Calculated properties

## 4H-GeC (P63mc), +1% biaxial strain in the (0001) plane
SCAN results
harmonic mean of the directional hole effective masses: 0.371 m_e
ΔE vs. the undeformed cell: 3.314 meV per atom
mean in-plane stress (negative in compression): 4.949 GPa

## In2Ga2SSe3, sheet
DFT (PBEsol) results
remark: doubtful
harmonic mean of the directional hole effective masses: 3.063 m_e

## HfO6Pb2Zr (Pmm2)
DFT (PBE) results
remark: doubtful
harmonic mean of the directional hole effective masses: 0.542 m_e

## SnCdSe2, sheet, +0.75% uniaxial strain along a shortest lattice vector
r2SCAN meta-GGA results
harmonic mean of the directional hole effective masses: 0.674 m_e
ΔE vs. the undeformed cell: 0.195 meV per atom
uniaxial stress (tension positive): 0.212 N/m

## Cl2Se3 (P21/c), +2.4% uniaxial strain along [100]
r²SCAN+D3(BJ) results
remark: doubtful
harmonic mean of the directional hole effective masses: 1.324 m_e

## MgCdSn2O6 (R3)
PBEsol+D3 results
harmonic mean of the directional hole effective masses: 2.153 m_e

## KNb2O6Rb (P4/mmm), +0.8% uniaxial strain along [001]
TPSS results
remark: doubtful
harmonic mean of the directional hole effective masses: 1.446 m_e

## BaO6SrTi2 (Pmm2), +2.4% uniaxial strain along [001]
SCAN results
remark: doubtful
harmonic mean of the directional hole effective masses: 1.247 m_e

## HfO8Sn3 (Cmmm), at 4.5 GPa
SCAN results
harmonic mean of the directional hole effective masses: 0.974 m_e

## GeHf2O8Sn (Cmm2)
r2SCAN meta-GGA results
harmonic mean of the directional hole effective masses: 1.833 m_e

## AuGaS2 (R-3m)
DFT (PBEsol) results
harmonic mean of the directional hole effective masses: 0.532 m_e

## Cd4Se3Te3Zn2 (Cm), -3.6% uniaxial strain along [010]
PBE+D3 results
harmonic mean of the directional hole effective masses: 0.130 m_e

## SeBr (Aea2)
rev-vdW-DF2 results
remark: doubtful
harmonic mean of the directional hole effective masses: 1.336 m_e

## AlCl6Cs2Cu (P-3m1)
DFT-LDA results
remark: doubtful
harmonic mean of the directional hole effective masses: 7.888 m_e

## HfO4Si (Ima2), at 3 GPa
r2SCAN meta-GGA results
remark: doubtful
harmonic mean of the directional hole effective masses: 2.249 m_e

## Cs2F6MoNa (Fm-3m)
DFT (PBE) results
remark: doubtful
harmonic mean of the directional hole effective masses: 9.180 m_e

## Ge5Si4Sn (I-4), -1% uniaxial strain along [001]
r2SCAN meta-GGA results
harmonic mean of the directional hole effective masses: 0.162 m_e
ΔE vs. the undeformed cell: 0.818 meV per atom
stress along the uniaxial loading direction (positive for tension): -1.079 GPa

## CdHgS4Zn2 (P3m1), -3% biaxial strain in the (0001) plane, other dimensions held
DFT (PBE) results
harmonic mean of the directional hole effective masses: 0.332 m_e
ΔE vs. the undeformed cell: 18.59 meV per atom
mean in-plane stress (negative in compression): -4.323 GPa

## Sr2ZrSnO6 (Fm-3m)
rVV10 results
remark: doubtful
harmonic mean of the directional hole effective masses: 1.208 m_e

## C2SiSn (P-4m2), +1.6% uniaxial strain along [100]
WC results
harmonic mean of the directional hole effective masses: 0.360 m_e

## GaInO6Sc2 (R3)
DFT (PBEsol) results
remark: doubtful
harmonic mean of the directional hole effective masses: 1.953 m_e

## Cd4SeTe3 (P3m1), -1% biaxial strain in the (0001) plane
DFT (PBE) results
remark: doubtful: the gap is so narrow that the bands may be inverted
harmonic mean of the directional hole effective masses: 0.121 m_e

## O5SbTa (P2/m)
DFT (PBE) results
harmonic mean of the directional hole effective masses: 1.668 m_e

## O2Ti (P42/nmc), on the lattice of ZrO2
DFT (PBEsol) results
harmonic mean of the directional hole effective masses: 1.181 m_e
expt.: unstrained O2Ti (anatase, I41/amd): hole mass 0.8 m_e (298 K)